Calculated properties

The band of the rock of CH3 bonded to N (the highest in wavenumber of 3 such; one mode per cell) at the reacting site after the step SiMe3(NMe2) → SiMe3* + NMe2* on adsorbate-free monoclinic HfO2(-111) (cell area 1.3 nm²) was studied in r²SCAN+rVV10 (remark: not checked against measurements; the product may have lower forms), where its IR intensity per cell with the field normal to the surface equals 5.8 km/mol.